Calculated properties

Calculations on cubic perovskite lead titanium oxide (started as Pm-3m) with LDA (remark: doubtful: it includes the strain energy of another functional's geometry) yield an energy relative to the P4mm structure of -6.57 meV/atom. With LDA, we obtain for orthorhombic perovskite barium titanium oxide an energy relative to the P4mm structure of -0.39 meV/atom. With GGA-PBEsol, we obtain for strontium titanium oxide (SrTiO3) (space group Amm2, No. 38) an energy relative to the P4mm structure of -0.04 meV/atom. Calculations on L10 NiFe (started as Cmmm) with MACE-MPA-0 (machine-learned potential) yield an energy relative to the P4mm structure of -17.34 meV/atom. With r²SCAN, we obtain for NaBiO2 (space group R-3m, No. 166) (remark: doubtful: it includes the strain energy of another functional's geometry) an energy relative to the P4mm structure of 153.5 meV/atom. Calculations on Ba2ZrTiO6 (space group Fm-3m, No. 225) with PBE+U (remark: doubtful: it includes the strain energy of another functional's geometry) yield an energy relative to the P4mm structure of -5.30 meV/atom. Calculations on PdPtGe2 (space group Pmc21, No. 26) with r²SCAN (remark: doubtful: it includes the strain energy of another functional's geometry) yield an energy relative to the P4mm structure of -87.61 meV/atom. Calculations on Pb2HfTiO6 (space group P4mm) (started as Cm) with GGA-PBE yield an energy relative to the P4mm structure of 0.00 meV/atom. Calculations on Sr2PbTiO6 (space group I4/m) with WC (remark: doubtful: it includes the strain energy of another functional's geometry) yield an energy relative to the P4mm structure of -45.64 meV/atom. Calculations on cubic perovskite lead zirconium oxide (started as Pm-3m) with GGA-PBEsol yield an energy relative to the P4mm structure of 36.86 meV/atom. With GGA-PBEsol, we obtain for WTeO6 (space group Fm-3m) an energy relative to the P4mm structure of -9.41 meV/atom. Calculations on Pb2SnTiO6 (space group P4mm, No. 99) (started as Cm) with LDA yield an energy relative to the P4mm structure of 0.00 meV/atom. With RPBE, we obtain for NaBiRu2O6 (space group Cmm2, No. 35) (remark: doubtful: it includes the strain energy of another functional's geometry) an energy relative to the P4mm structure of -0.01 meV/atom. With LDA, we obtain for CaPbNb2O6 (space group P4/mmm, No. 123) (remark: doubtful: it includes the strain energy of another functional's geometry) an energy relative to the P4mm structure of 6.48 meV/atom. Calculations on potassium niobium oxide (KNbO3) (space group Amm2, No. 38) with MACE-MPA-0 (machine-learned potential) yield an energy relative to the P4mm structure of -1.61 meV/atom. With r²SCAN, we obtain for CuPt-ordered In2AsSb an energy relative to the P4mm structure of -242.1 meV/atom.